Calculated properties

| Crystal | Symmetry | Method | Principal EFG component V$_{zz}$ at the Se site [×10²¹ V/m²] | EFG asymmetry (Se) |
|---|---|---|---|---|
| Ag$_4$SbSe | P4/mmm, No. 123 | DFT (r2SCAN) | 9.16 | 0.00 |